First-principles data

free-standing (110)-cut membrane of rutile-structured TiO$_2$ (P42/mnm) comprising 6 cationic layers, 2×1 cell, bare, 1 Mg on Ti sites and 1 O vacancy per 38 Å² cell, dopants in the outermost cation layer
functional: r²SCAN on r²SCAN+rVV10 geometries
remark: the same calculation in r2SCAN+rVV10 missed its lab check
Mg segregation energy relative to the central layer of the film, negative for favorable segregation: -0.381 eV per Mg

a free-standing (100) film of 6 cation layers cut from polar orthorhombic (Pca21) HfO2, polar axis c, 1×2 cell, bare, doped with 1 Mg for Hf and 1 O vacancy per 51 Å² cell, dopants in the outermost cation layer
functional: PBEsol on r²SCAN+rVV10 geometries
remark: the same calculation in r2SCAN+rVV10 missed its lab check; the doped film is only metastable; the doped film is only metastable with the dopants in the middle; includes a rearrangement of a face with the dopants in the middle
Mg segregation energy relative to the central layer of the film, negative for favorable segregation: -1.254 eV per Mg